Simulation summary

Formula	Space group	Case	Method	Remark	Result
baddeleyite-type HfO2	-	defect pair of a substitutional carbon impurity at the oxygen site and a substitutional lanthanum impurity at the hafnium site (CO–LaHf), O site with 3 Hf ligands, mean bond length 2.08 Å, net spin moment 1 μB when the charge is +2 and 2 μB when it is +1, metastable geometry at charge +2	DFT-r2SCAN	it has rearranged away from the named sites; one charge is never the lowest (negative U); such values missed their lab check	spectral width of the emission at T = 0 K (e⁻ capture, initial q = +2) 0.58 eV
wurtzite AlN	-	substitutional chromium impurity at the aluminum site (CrAl), spin state with total moment 4 μB for defect charge -1 and 5 μB for defect charge -2	DD-r2SCAN	such values missed their lab check	emission FWHM at 0 K for hole capture in charge state -2 0.52 eV
4H-SiC	-	substitutional aluminum impurity at the carbon site (AlC), k configuration on the C sublattice, M(q = +3) = 2 μ_B, M(q = +2) = 1 μ_B	DFT-HSE06	the spin is unsure; the same atoms are lower as another defect; such values missed their lab check	spectral width of the emission at T = 0 K (e⁻ capture, initial q = +3) 0.40 eV
anatase TiO2	No. 141	substitutional cobalt impurity at the titanium site (CoTi), total magnetic moment 3 μB for q = 0 and 4 μB for q = -1, metastable configuration at q = 0	DFT-r2SCAN	the same atoms are lower as another defect; a lower electronic state was found; such values missed their lab check	spectral width of the emission at T = 0 K (e⁻ capture, initial q = 0) 0.52 eV